Computed values

rev-vdW-DF2 gives Cl elimination from adsorbed cyclo[C(CH₂CH₃)(SiCl)CHCHCHCH] to adsorbed cyclo[C(CH₂CH₃)(Si)CHCHCHCH] plus adsorbed Cl on the Si-terminated CoSi₂(111) surface (remark: this method missed its lab check; the saddle has no imaginary mode on a rigid slab; a lower path, on which other bonds change too, may exist; the barrier may be too low, as DFT didn't follow the whole path) an activation barrier relative to the adsorbed reactant of 0.92 eV.
optB88-vdW//rev-vdW-DF2 predicts that the reaction SiN* → N* + Si* on Si-terminated PtSi(011) (axes b < a < c) (remark: the same calculation in rev-vdW-DF2 missed its lab check; the surface itself rearranges) has an activation barrier relative to the adsorbed reactant of 1.25 eV.
r2SCAN+rVV10//rev-vdW-DF2 gives CH₂CH* dissociation to C₂H₂* + H* on the IrAl(110) surface exposing both Al and Ir (remark: the same calculation in rev-vdW-DF2 missed its lab check) an activation barrier relative to the adsorbed reactant of 0.51 eV.
RPBE//rev-vdW-DF2 gives decomposition of adsorbed CCC(C)O to adsorbed CCO and adsorbed C2 on the Mo(110) surface an activation barrier relative to the adsorbed reactant of 0.15 eV.
r2SCAN+rVV10//rev-vdW-DF2 gives the elementary step ZnF₂* + * → ZnF* + F* on Ir(111) (remark: the same calculation in rev-vdW-DF2 missed its lab check) an activation barrier relative to the adsorbed reactant of 0.23 eV and a transition-state energy referenced to the vapour-phase reactant of -1.53 eV.
optB88-vdW//rev-vdW-DF2 predicts that the reaction Al(CH₃)I₂* → AlI₂* + CH₃* on Al-terminated γ-TiAl(110) (remark: the same calculation in rev-vdW-DF2 missed its lab check) has an activation barrier relative to the adsorbed reactant of 0.30 eV and a transition-state energy referenced to the vapour-phase reactant of -1.60 eV.
r2SCAN+rVV10//rev-vdW-DF2 predicts that the reaction Al(CH3CH(CH2)CH3)Br* → Al(CH3CH(CH2)CH3)* + Br* on Al/Sc-terminated Al3Sc(111) (remark: the same calculation in rev-vdW-DF2 missed its lab check) has an activation barrier relative to the adsorbed reactant of 0.10 eV.
RPBE//rev-vdW-DF2 gives the reaction SiCl2SiCl3* → SiCl3* + SiCl2* on Si-terminated TiSi(210) (axes b < c < a) (remark: an earlier saddle may be higher) an activation barrier relative to the adsorbed reactant of 0.91 eV.